Simulation summary

| formula | case | functional | E_vac − E_CBM [eV] |
|---|---|---|---|
| SnSe | isolated sheet | PBE | 3.35 |